First-principles data

| crystal | case | method | remark | result |
|---|---|---|---|---|
| adsorbate-free cubic-phase TaN(100) with structural distortion | C atom (in C2H3O; bonded to O and C, and to Ta of the surface) of reacted acetic acid (split into C2H3O (on Ta) and OH (on Ta)), coverage 0.65 per nm² | PBEsol ΔSCF on r2SCAN+rVV10 geometries | not checked against measurements; the thin slab distorts; the surface is metastable, as it has a lower form; the slab is probably too thin, so it may be 0.4 eV off; other products may be lower | C 1s XPS chemical shift vs. C bonded to 2 O and C in AcOH vapor with the adsorbate-free substrate's work function added -7.08 eV |
| Mo(OH)(ads) → Mo(ads) + OH(ads) on Mo(321) | - | rev-vdW-DF2 | - | breaking Mo-O bond distance at the TS 2.36 angstrom; magnitude of the TS imaginary frequency with the slab atoms held fixed 150 cm⁻¹; net charge on the adsorbate at the saddle point (Bader partitioning) -0.53 e; ZPE correction to the forward barrier -0.03 eV |